Calculated properties

crystal, space group, theory, result
Ge1 Ru1 Zr1, Ima2, DFT (r2SCAN), per-atom electron population of the occupied Zr(4d) states 3.0; occupied Zr 4d band centre relative to E_F -2.61 eV; per-atom electron population of the occupied Ru(4d) states 7.4; occupied Ru 4d band centre relative to E_F -2.45 eV; per-atom electron population of the occupied Ge(4s) states 1.3; occupied Ge 4s band centre relative to E_F -9.56 eV
F8 Li3 Na3 Zn1, R-3m, DFT (r2SCAN), per-atom electron population of the occupied Zn(3d) states 10; mean energy of the filled zinc 3d states measured from the valence band edge -2.82 eV; per-atom electron population of the occupied F(2p) states 5.8; mean energy of the filled fluorine 2p states measured from the valence band edge -2.12 eV
Mo1 Ni4 Ti5, P4/mmm, DFT (r2SCAN), per-atom electron population of the occupied Ti(3d) states 2.9; occupied Ti 3d band centre relative to E_F -2.12 eV; per-atom electron population of the occupied Mo(4d) states 5.6; occupied Mo 4d band centre relative to E_F -1.98 eV; per-atom electron population of the occupied Ni(3d) states 8.8; occupied Ni 3d band centre relative to E_F -2.63 eV
C3 Ga1 Y3, Pmma, DFT (r2SCAN), per-atom electron population of the occupied Y(4d) states 1.9; occupied Y 4d band centre relative to E_F -2.93 eV; per-atom electron population of the occupied Ga(4s) states 1.1; occupied Ga 4s band centre relative to E_F -6.24 eV; per-atom electron population of the occupied Ga(4p) states 2.2; occupied Ga 4p band centre relative to E_F -2.37 eV
Br2 Eu1 H2 O2 Pb1, Cm, DFT (r2SCAN), per-atom electron population of the occupied Eu(4f) states 7.0; mean energy of the filled europium 4f states measured from the valence band edge -0.11 eV; per-atom electron population of the occupied O(2p) states 4.9; mean energy of the filled oxygen 2p states measured from the valence band edge -6.51 eV; per-atom electron population of the occupied H(1s) states 0.3; mean energy of the filled hydrogen 1s states measured from the valence band edge -8.96 eV
As2 Au1 Ca2 Pd1, P-6m2, DFT (r2SCAN), per-atom electron population of the occupied As(4p) states 4.4; occupied As 4p band centre relative to E_F -2.71 eV
As3 Ga3 La10, P-62m, DFT (r2SCAN), per-atom electron population of the occupied Ga(4p) states 2.2; occupied Ga 4p band centre relative to E_F -0.95 eV; per-atom electron population of the occupied As(4s) states 1.5; occupied As 4s band centre relative to E_F -10.54 eV; per-atom electron population of the occupied As(4p) states 3.7; occupied As 4p band centre relative to E_F -2.73 eV
P1 Rh1 S1, P2₁3, DFT (r2SCAN), per-atom electron population of the occupied Rh(4d) states 8.1; mean energy of the filled rhodium 4d states measured from the valence band edge -2.66 eV; per-atom electron population of the occupied P(3p) states 3.3; mean energy of the filled phosphorus 3p states measured from the valence band edge -3.68 eV; per-atom electron population of the occupied S(3p) states 4.4; mean energy of the filled sulfur 3p states measured from the valence band edge -4.18 eV
Be3 Nb1 Pt4, P4/mmm, DFT (r2SCAN), per-atom electron population of the occupied Nb(4d) states 4.2; occupied Nb 4d band centre relative to E_F -2.71 eV; per-atom electron population of the occupied Pt(5d) states 8.8; occupied Pt 5d band centre relative to E_F -4.51 eV
Al1 N1 Ti3, Cmcm, DFT (r2SCAN), per-atom electron population of the occupied Ti(3d) states 2.8; occupied Ti 3d band centre relative to E_F -1.87 eV; per-atom electron population of the occupied Al(3p) states 2.6; occupied Al 3p band centre relative to E_F -2.35 eV; per-atom electron population of the occupied N(2p) states 4.1; occupied N 2p band centre relative to E_F -5.24 eV
C1 Gd2 Ge1 O7, P-1, DFT (r2SCAN), per-atom electron population of the occupied Gd(5d) states 1.1; mean energy of the filled gadolinium 5d states measured from the valence band edge -3.28 eV; per-atom electron population of the occupied Gd(4f) states 7.1; mean energy of the filled gadolinium 4f states measured from the valence band edge -2.71 eV; per-atom electron population of the occupied Ge(4s) states 0.5; mean energy of the filled germanium 4s states measured from the valence band edge -6.93 eV
H4 K2 Mn3 O12 P4, R-3m, r²SCAN+U, per-atom electron population of the occupied K(3p) states 6.0; mean energy of the filled potassium 3p states measured from the valence band edge -12.27 eV; per-atom electron population of the occupied Mn(3d) states 5.2; mean energy of the filled manganese 3d states measured from the valence band edge -2.05 eV; per-atom electron population of the occupied H(1s) states 1.1; mean energy of the filled hydrogen 1s states measured from the valence band edge -4.87 eV